First-principles data

HSE06 predicts that a Rh dopant on a Cd site (RhCd) in wurtzite cadmium monosulfide has a Rh–S nearest-neighbour bond length for charge +2 of 2.25 Å, a distance of the Rh atom from the lattice site, charge +2 of 0.08 Å, a Rh–S nearest-neighbour bond length for charge 0 of 2.42 Å and a distance of the Rh atom from the lattice site, charge 0 of 0.02 Å.